Computed values

| formula | space group | case | method | remark | result | measured |
|---|---|---|---|---|---|---|
| chalcopyrite CdSnP2 | I-42d | biaxial ε_∥ = -3%, (001) plane | HSEsol | - | calculated smallest direct gap 1.177 eV | unstrained CdSnP2 (chalcopyrite, I-42d): band gap 1.17 eV (298 K, direct) |
| MnP-type NiGe | - | -1% strain applied along the [001] axis | GGA-PBEsol | - | density of states within about 0.2 eV of the Fermi level 0.268 states/eV per atom; energy relative to the unstrained cell 0.608 meV/atom; uniaxial stress, positive in tension -1.351 GPa | - |
| NiTa2Cl12 | P-1 | -1.2% uniaxial strain along [100] | r2SCAN+rVV10 | doubtful | hole mass (harmonic mean over directions) 3.709 m_e | - |
| Ba2CuO3 | Immm | biaxial ε_∥ = -1.6%, (001) plane | PET-OMAD-S (machine-learned potential) | - | volume 16.4 Å³ per atom | - |